transition-state theory on optB88-vdW//r2SCAN+rVV10 (no better than guessing on published processes) gives the initial uptake of MoCl5 after the inhibitor aniline (100 Pa; a full layer wherever it stays) on bare Mo(110) versus bare amorphous Al2O3 (partial pressure of the precursor: 10 Pa) (remark: r2SCAN+rVV10 missed its lab check on sticking probabilities; first steps on ideal surfaces, not a film's selectivity; one patch of a glass that a learned potential made; this approach missed its lab check on selectivity; uptake on bare Al2O3 may be too high) a log10 of the uptake rate on Mo(110) over that on bare Al2O3 (250 °C) of 0.0 and a log10 of the uptake rate on Mo(110) over that on bare Al2O3 (550 °C) of -1.7.